Calculated properties

| compound | space group | system | theory | result |
|---|---|---|---|---|
| CdSb2O6 | P-31m | - | r²SCAN+rVV10 | volume 13 Å^3/atom |
| ordered Hf1.5Zr0.5N | Pm | - | DFT-r2SCAN | crystal density 11.69 g/cm^3; decomposition energy (negative if stable) 5 meV per atom; cohesive energy Ec 7.13 eV atom⁻¹; electronic density of states at the Fermi level N(EF) 0.40 per eV per atom |
| palladium osmium selenide (Pd15OsSe32) | P-1 | - | DFT-r2SCAN | volume 21 Å^3/atom |
| Sc2Zn2In intermetallic | P4/mbm | (210) surface plane | DFT-r2SCAN | γ_surf 1.4 J m⁻² |
| lanthanum magnesium palladium hydride (La6Mg6Pd6H) | P-6 | no spin | DFT-r2SCAN | calculated E_gap 0.0 eV |
| TbDy intermetallic | P-6m2 | - | DFT-r2SCAN | volume 32 Å^3/atom |
| magnesium indium sulfide (Mg3In2S6) | C2 | - | DFT-r2SCAN | optical dielectric constant calculated with r2SCAN 6.13 |
| ordered Zr0.5Ti0.5N | R-3m | Fe at infinite dilution | DFT-r2SCAN | Fe solution enthalpy 0.38 eV; enthalpy of solution of Fe at saturation 0.38 eV; V(cell with one Fe solute) − V(pristine cell) -4.0 Å3 |